Compound	Symmetry	Case	Theory	Least pitch of two waveguides at 1550 nm [nm]
Zn4Sb2Te3	P21212	-	MPB, on r2SCAN+rVV10 with the gap of HSE06	1178
BeLiSb	P63mc	-	MPB, on r2SCAN with the gap of HSE06	1007
Ag2Ge2Sb2Se5S	Pc	-	MPB, on r2SCAN with the gap of HSE06	905
Mo4Ga3Se10S	P321	-	MPB, on r2SCAN+rVV10 with the gap of HSE06	1008
CuAgSb2Se4	P21/c	-	MPB, on r2SCAN with the gap of HSE06	895
ScAgGeSe3	R3m	-	MPB, on r2SCAN with the gap of HSE06	1187
GaCuSi2P4	I-4	-	MPB, on r2SCAN with the gap of HSE06	1079
Ga2PtIrTaHfLi2	R3m	-	MPB, on r2SCAN with the gap of HSE06	818
Mo8Hg3Se16	R-3m	gap: own, wavelength: 1550, height: 310	MPB, on r2SCAN+rVV10	801
AgHg2AlSe4	I-42m	-	MPB, on r2SCAN with the gap of HSE06	1303
Re8Hg3Se16	P-1	-	MPB, on r2SCAN+rVV10 with the gap of HSE06	868
HgMo3Se6	P-3m1	-	MPB, on r2SCAN+rVV10 with the gap of HSE06	735
Cd3MgGe2Te3Se3	R3m	-	MPB, on r2SCAN+rVV10 with the gap of HSE06	893